Within GGA-PBE, BaSrTi2O6 (Amm2) (+2.4% shear strain between [010] and [001]) is found to have a total energy per atom referenced to zero strain of 0.278 meV atom⁻¹ and a tangential stress of 0.367 GPa.

Within GGA-PBE, PbCdSSe (R3m) (+2% uniaxial strain along [0001], other dimensions held) is found to have a total energy per atom referenced to zero strain of 2.337 meV atom⁻¹ and a tension-positive uniaxial stress of 1.484 GPa.

Within SevenNet-l3i5 (machine-learned potential), tetragonal YSc4Al2N7 (I4mm) ((100) biaxial strain, ε∥ = -2.4%, ε⊥ = 0) is found to have a total energy per atom referenced to zero strain of 19.64 meV atom⁻¹ and a half-trace of the in-plane stress tensor (compression negative) of -12.29 GPa.

Within LDA, AuCu2 (P-3m1) (-3% uniaxial strain along [0001]) (remark: doubtful) is found to have a total energy per atom referenced to zero strain of 7.935 meV atom⁻¹.

InAlPAs (Pmm2) (-1.2% biaxial strain in the (001) plane) was studied in PET-MAD-S 1.6+D3(BJ) (machine-learned potential), where its total energy per atom referenced to zero strain equals 2.065 meV atom⁻¹ and its half-trace of the in-plane stress tensor (compression negative) equals -1.172 GPa.

trigonal HfZrCN (P3m1) (+1.2% strain applied along the [1-100] axis) was studied in PET-OMat-S (machine-learned potential), where its total energy per atom referenced to zero strain equals 2.195 meV atom⁻¹ and its tension-positive uniaxial stress equals 4.627 GPa.

Within GGA-PBEsol, monoclinic scandium aluminate (C2/m) (-1.6% (001) biaxial strain) is found to have a total energy per atom referenced to zero strain of 6.538 meV atom⁻¹ and a half-trace of the in-plane stress tensor (compression negative) of -5.571 GPa.

hexagonal Mg2ZnO3 (P-6m2) (-1.2% strain applied along the [1-100] axis) was studied in rigid-ion Morse (force field), where its total energy per atom referenced to zero strain equals 0.256 meV atom⁻¹ and its tension-positive uniaxial stress equals -0.588 GPa.